Simulation summary

crystal  space group  method  remark  formation energy [eV/atom]
ThTe3 (thorium telluride)  No. 11  rVV10  -  -0.93
ordered HgS0.5Te0.5  No. 160  DFT (PBE)  doubtful: it includes the strain energy of another functional's geometry  -0.09
GeSb2Se2Te2  No. 160  DFT (LDA)  doubtful: it includes the strain energy of another functional's geometry  -0.14
K2TiF6 (potassium titanium fluoride)  No. 164  DFT (PBE)  -  -3.25
InGaAl2P3As  Pm  PBE+D3  doubtful: it includes the strain energy of another functional's geometry  -0.44
TaNb5S4O4  Pm  SevenNet-l3i5 (machine-learned potential)  -  -1.44
Ti3TaNb2C6 (titanium tantalum niobium carbide)  No. 10  SCAN  doubtful: it includes the strain energy of another functional's geometry  -0.88
Os3RuP8 (osmium ruthenium phosphide)  No. 12  DFT (PBE)  doubtful: it includes the strain energy of another functional's geometry  -0.55